With LDA, we obtain for ordered Zr0.5Ti0.5S2Br2 in C2 an enthalpy of formation of -1.4 eV/atom. With SevenNet-l3i5 (machine-learned potential), we obtain for EuLiSF in P4/nmm an enthalpy of formation of -2.5 eV/atom.